| Crystal | Symmetry | Method | Density of states within about 0.2 eV of the Fermi level [states/eV per atom] | Mean Fermi velocity [10⁵ m/s] | Shear modulus (Hill average) [GPa] | Young's modulus (Hill average) [GPa] | Elastic constant C11 [GPa] | Elastic constant C12 [GPa] |
|---|---|---|---|---|---|---|---|---|
| Zn3Pd | P-6m2, No. 187 | DFT (LDA) | 0.322 | 7.891 | 54.46 | 145.8 | 212.5 | 120.8 |